{"formula": "InAl3P2SbAs", "sg": "Cm", "xc": "rSCAN", "remark": "doubtful: it includes the strain energy of another functional's geometry", "alloy formation enthalpy from the Cm parent compounds InAl₃P₂As₂ and InAl₃P₂Sb₂ [meV atom⁻¹]": 0.509}